Simulation summary

beta-AlNi, Be_Al center by PBEsol (remark: not checked against measurements) → Ω_rel -5.3 Å³, dE_f/dε for biaxial strain in the (001) plane, tension positive 40 meV/%, ∂E_form/∂ε for [100] uniaxial loading with free lateral relaxation, tensile strain positive 12 meV/%
Pd2B [Pnnm], (010) top surface, current along [001], single crystal with fully diffuse surfaces by r2SCAN + a Boltzmann size-effect model (remark: not checked against measurements; its bulk resistivity comes from a calculation that missed its lab check) → resistivity at 295 K for a film thickness of 5 nm 65.6 uOhm cm, resistivity at 295 K for a film thickness of 10 nm 43.9 uOhm cm, resistivity at 295 K for a film thickness of 20 nm 32.5 uOhm cm
β-Si3N4(0001) surface with 6.0 NH2/nm² and 6.0 NH/nm², reaction N-WCl4* + NH3 → N-WCl3(NH2)* + HCl (co-reactant's ligand exchange; following N-H* + WCl5 → N-WCl4* + HCl; the grafted W is bonded to one N of the surface; one surface proton has also moved), 1.50 nm² surface cell by transition-state theory on HSE06-D3(BJ)//r2SCAN+rVV10 (remark: r2SCAN+rVV10 missed its lab check on barriers; the products lie above the transition state) → base-10 logarithm of the rate constant (s⁻¹) at 400 °C, with the adsorbed state as the initial state 3.6
amorphous In-Ga-Zn oxide (In:Ga:Zn = 1:3:2), O atom (bonded to 1 In and 2 Ga; 2.96 Å from the defect) at an O vacancy (charge 0; the missing O was bonded to 2 In and 1 Ga; nearest metals In at 1.6 Å, Ga at 1.9 Å, In at 2.0 Å, Ga at 3.2 Å and Ga at 3.2 Å) by r2SCAN (remark: not checked against measurements; a learned potential made the glass; with the core hole its sign may differ) → initial-state O 1s core-level shift (CLS) from the mean O binding energy in the defect-free film 0.28 eV, ΔE_B(O 1s, initial state) with respect to the same site in the defect-free cell 0.15 eV
MIM capacitor with TiN(001) electrodes, amorphous HfO2 and amorphous SiO2 dielectrics and 1.7 added O per nm², added O atom (bonded to 1 Ti at 1.70 Å and 1 Si at 1.81 Å with an angle of 160°; 2.0 Å into the amorphous SiO2 from the electrode's outer plane) at interstitial O (2.0 Å into the amorphous SiO2 from the electrode's outer plane) in a stack by PBEsol ΔSCF on r2SCAN geometries (remark: atoms' shifts narrowly missed their lab check; one small model of the interface; the oxide's binding energies are probably too high) → O 1s core-level binding energy referenced to E_F and calibrated against one experimental peak 529.74 eV
wurtzite Al0.75Sc0.25N with 8.33% La on the cation sublattice, (0001) film, 0% biaxial strain, one Al32Sc12La4N48 SQS by r2SCAN+rVV10 (remark: not checked against measurements) → c-axis longitudinal acoustic velocity with piezoelectric stiffening 8.48 km s⁻¹
fully strained (unrelaxed in-plane) epitaxial Re layer on W(100) by RPBE (remark: the same calculation in r2SCAN+rVV10 missed its lab check on wetting) → wetting energy per atom for monolayer 1 (relative to unstrained bulk metal, negative if wetting is favorable) -0.39 eV, film growth energy per atom for monolayer 2, referenced to the relaxed bulk metal 0.30 eV, film growth energy per atom for monolayer 3, referenced to the relaxed bulk metal 0.16 eV, γ(1 ML/substrate) − γ(bare substrate), with μ_metal = E_bulk -0.61 J m-2, first-layer binding energy per atom with respect to isolated gas-phase atoms (positive if bound) 7.43 eV, overlayer-to-subsurface energy difference per atom, E_sub − E_surf, for the first ML capped by one substrate layer 0.36 eV
O interstitial near the amorphous HfO2/amorphous InGaZn4O7 interface, in amorphous HfO2, 4.3 Å away from interface 1, relaxed coordination 2 × Hf + 1 × O in charge state +2 and 3 × Hf in charge state -2 by HSE06 (remark: one site in one model; the glass itself may hold the carrier; not converged with the cell's size; this method missed its lab check) → E_t − E_v (0/-2), a-HfO2 1.85 eV, thermodynamic transition level (0/-2), energy below the conduction band minimum of amorphous HfO2 3.70 eV
gas-phase dissociative electron attachment e⁻ + CF2CFCF2 → CF2=C=CF2⁻ + F, parent molecule: pentafluoroallyl radical by B2GP-PLYP-D3(BJ)//ωB97X-D3(BJ) (remark: not checked against measurements) → 0 K thermochemical limit for the reaction 2.09 eV
amorphous InGaZnO4 quenched at 270 K/ps, O atom (bonded to 2 In and 2 Zn; 3.23 Å from the defect) at an O vacancy holding two H (charge 0; as two H on metals; the missing O was bonded to 3 Zn; nearest metals Zn at 1.6 Å, Zn at 2.1 Å, Zn at 2.3 Å, Zn at 3.1 Å and In at 3.7 Å) by r2SCAN (remark: not checked against measurements; a learned potential made the glass; with the core hole its sign may differ) → initial-state O 1s core-level shift (CLS) from the mean O binding energy in the defect-free film 0.20 eV, ΔE_B(O 1s, initial state) with respect to the same site in the defect-free cell 0.02 eV
diamond-cubic Ge [Fd-3m], Au on Ge's site, net spin 0 μB at charge -1 and 1 μB at charge -2 by HISS + one-dimensional multiphonon theory with HSE06 coupling (remark: the spin is unsure; such values missed their lab check badly, and real capture can be far faster) → direct multiphonon electron capture cross-section at 300 K, charge state -1 1.9e-18 cm²
clean Mo(110) surface, reaction MoCl5 → MoCl4* + Cl* at a full inhibitor layer of trimethoxy(phenyl)silane (bound by SiPh(OMe)3 → SiC9H13O3* + ½ H2; 1.3 per nm²), less one molecule per cell,, 1.54 nm² supercell by r2SCAN+rVV10 (remark: not checked against measurements; other bonds change too) → energy of the adsorbed products relative to the separated reactants -8.97 eV
O interstitial in amorphous In-Ga-Zn-O (In:Ga:Zn = 3:1:2), site relaxing to a peroxide at q = 0, first O: d(O–In) = 2.12, 2.20 Å, second O: d(O–Zn) = 2.03 Å, d(O–In) = 2.19, 2.27 Å by HSE06 (relaxed in HSE06) (remark: a learned potential made the glass; not checked against measurements, and a related check on crystals missed; one site in one model) → transition level ε(−/0) measured down from the CBM 0.71 eV, transition level ε(2−/−) measured down from the CBM 0.86 eV, transition level ε(2−/0) measured from the VBM 1.40 eV, transition level ε(−/0) measured from the VBM 1.48 eV, transition level ε(2−/−) measured from the VBM 1.33 eV
free-standing Hf0.5Zr0.5O2 slab (parent phase: monoclinic P21/c, orientation: (111), cation layers: 5), ordered in alternate Hf and Zr planes, surface peroxide formed by adding 4 O per face to a 49 Å² cell by r2SCAN+rVV10 (remark: not checked against measurements) → mean nearest-neighbor cation–anion distance in cation layer 1 from the face with higher E_vac 2.142 angstrom, mean nearest-neighbor cation–anion distance in cation layer 2 from the face with higher E_vac 2.130 angstrom, mean nearest-neighbor cation–anion distance in cation layer 3 from the face with higher E_vac 2.131 angstrom, mean nearest-neighbor cation–anion distance in cation layer 4 from the face with higher E_vac 2.128 angstrom, mean nearest-neighbor cation–anion distance in cation layer 5 from the face with higher E_vac 2.153 angstrom
Si2N2O [Cmc21], F on O's site next to P on Si's site, charge -2, atom: Si with 1 F at 1.59 Å and 3 N at 1.71 to 1.72 Å, 1.6 Å from the defect by r2SCAN ΔSCF (remark: such values missed their lab check; the frozen core may make Si's shifts 10 to 20% too large) → Si 2p core-electron binding energy shift (ΔCEBE) relative to the pristine lattice -0.71 eV, Si 2p initial-state CLS vs. defect-free bulk -0.80 eV, screening contribution to the Si 2p binding-energy shift with respect to the pristine crystal 0.09 eV
vacant O site near the boundary between non-crystalline HfO2 and non-crystalline InGaZnO4, site in the amorphous HfO2 film, 4.3 Å off interface 1, CN = 3 (Hf) by TASK (remark: one site in one model; one charge is only metastable; a nearby site is lower; a lower state of another sort isn't counted; includes a wider rearrangement of the stack; a charge may be bound only by the small cell; a lower structure may be missing; the same calculation in HSE06 missed its lab check) → E_t − E_v (+2/0), a-InGaZnO4 3.56 eV